Simulation summary

amorphous InGaZnO$_{4}$ quenched at 270 K/ps, O atom (bonded to 1 In and 2 Ga; 3.48 Å from the defect) at interstitial H (charge -1; as a hydroxyl; nearest metals Zn at 2.4 Å, Ga at 2.4 Å, Ga at 2.5 Å, In at 2.7 Å and Zn at 2.7 Å)
functional: HSE06 on r²SCAN geometries
remark: such values missed their lab check; a learned potential made the glass; the structure isn't a minimum in HSE06; it may ionize in a larger cell; metals trap two of the electrons, and in HSE06 such forms are almost never as stable as charge +1
electric quadrupole coupling constant C_Q of the O-17 nucleus: 5.77 MHz